According to r2SCAN meta-GGA, Li$_7$NbN$_4$ [I$\bar{4}$2m] has a density of 2.78 g/cm³, an energy above competing phases of 42 meV/atom and a cohesive energy of 3.91 eV/atom.